Computed values

Fe₂SbZr (P6₃/mmc)
functional: DFT-PBEsol
remark: not the ground state
ΔH_f: -0.26 eV per atom

Sr5N2Se2 (C2/m), +3% biaxial strain in the (001) plane, other dimensions held
functional: DFT-HSE06
theoretical VBM–CBM gap: 1.48 eV

Ba₂O₉Ru₃Sr (R3̄m), P = 6 GPa
functional: DFT-r2SCAN
volume per atom: 12.9 Å^3/atom

HgPbTe₂ (C2/m), C2/m atomic arrangement
functional: OFR2
theoretical VBM–CBM gap: 0.00 eV

CuFeP₂ (P2₁/m)
functional: DFT-r2SCAN
remark: doubtful: it includes the strain energy of another functional's geometry
ΔH_f: -0.15 eV per atom

Br₃V, atomically thin sheet, keeping the VCl₃ lattice
functional: DFT-HSE06
remark: doubtful: the cells may be in different spin or electronic states, so their differences needn't come from the stated change
max. atomic spin moment m_s: 1.903 Bohr magnetons

S₂SeTe₃Zn₆ (P1), P = 4 GPa
functional: MACE-MPA-0+D3(BJ) (machine-learned potential)
volume per atom: 22.8 Å^3/atom

Cr2Os (Fd-3m)
functional: DFT-r2SCAN
crystal density: 13.53 g/cm³
average nearest-neighbor distance ⟨d_NN⟩: 2.472 angstrom
lattice parameter along the a axis: 6.611 angstrom
mean bond length between the Os site and its 16 nearest neighbours: 2.771 angstrom

Hf4TiBN4 (I4/m)
functional: MACE-MPA-0 (machine-learned potential)
B_0: 263 GPa

ordered PbS₀.₅Se₀.₅, atomically thin sheet
functional: DFT-r2SCAN
remark: doubtful
EA: 2.69 eV

CoMn₂Si (I4/mmm)
functional: SevenNet-l3i5 (machine-learned potential)
ΔH_f: -0.39 eV per atom

MnIrPt6 (I4/mmm), +2.4% biaxial strain in the (001) plane
functional: MS0
D(E) averaged from about 0.4 eV below to about 0.4 eV above E_F: 1.025 states/eV per atom
max. atomic spin moment m_s: 4.183 Bohr magnetons

ZnNiN (P4/mmm), on the lattice of MgNiN
functional: DFT-PBEsol
stiffness matrix element C33: 592.0 GPa
stiffness matrix element C44: 17.86 GPa
max. atomic spin moment m_s: 0.000 Bohr magnetons
Poisson's ratio (Voigt–Reuss–Hill average): 0.395
longitudinal wave velocity of the polycrystalline aggregate: 5.075 km s⁻¹
isotropic aggregate V_S: 2.113 km s⁻¹

MoWCoNi2Si4 (C2), at 16 GPa
functional: DFT-r2SCAN
lattice parameter along the a axis: 6.537 angstrom
unit-cell parameter b: 11.89 angstrom
lattice constant c: 6.541 angstrom
crystal density: 8.101 g/cm³
average nearest-neighbor distance ⟨d_NN⟩: 2.274 angstrom
smallest first-neighbour distance of cobalt: 2.226 angstrom

RuFe2ZnC (P4/mmm)
functional: DFT-PBEsol
orbital magnetic moment of the most magnetic element: 0.060 Bohr magnetons
Poisson's ratio (Voigt–Reuss–Hill average): 0.287
longitudinal wave velocity of the polycrystalline aggregate: 6.704 km s⁻¹
isotropic aggregate V_S: 3.663 km s⁻¹
θ_D^el: 542.8 K

Ge₂P₂Sr (R3̄m), ε_[0001] = +1.5%, uniaxial
functional: DFT (LDA)
D(E) averaged from about 0.2 eV below to about 0.2 eV above E_F: 0.075 states/eV per atom

BiGaIn₄P₄ (R3m)
functional: SOGGA11
theoretical VBM–CBM gap: 0.00 eV

Mg4LaAl3 (P4/mmm), -3% biaxial strain in the (100) plane
functional: TM
volume per atom: 22.5 Å^3/atom

Pt2Mo-type Ni₂V (Immm)
functional: DFT-r2SCAN
D(E) averaged from about 0.2 eV below to about 0.2 eV above E_F: 0.832 states/eV per atom
average electron speed at the Fermi level: 3.580 10⁵ m/s

Be₂Hg₆S₅Se₃ (P3m1)
functional: DFT-HSE06
theoretical minimum vertical band gap: 0.367 eV

paraelectric Bi₂O₉PbTa₂, keeping the BaBi₂Ta₂O₉ lattice
functional: DFT-HSE06
strong optical absorption onset E_onset at 10 μm⁻¹: 4.702 eV
spectral reflectance at 589 nm: 17.27 %
refractive index at a wavelength of 589 nm: 2.422
extinction coefficient κ (λ = 589 nm): 0.000
refractive index at a wavelength of 193 nm: 2.890
extinction coefficient κ (λ = 193 nm): 1.875

CdS (P4₂/mnm)
functional: PET-OMat-S (machine-learned potential)
stiffness matrix element C44: 13.59 GPa
Poisson's ratio (Voigt–Reuss–Hill average): 0.377
experimental value: CdS (hexagonal, P63mc): Poisson's ratio 0.38 (293 K, polycrystal average from single-crystal data)

MnPd₆Ta (P4/mmm), P = 15 GPa
functional: r2SCAN-L
D(E) averaged from about 0.2 eV below to about 0.2 eV above E_F: 0.266 states/eV per atom
spin polarization near the Fermi level: 29.64 %
max. atomic spin moment m_s: 3.999 Bohr magnetons

AgCNO (P2₁/m), P = 3 GPa
functional: GW (G0W0@PBE)
theoretical minimum vertical band gap: 4.874 eV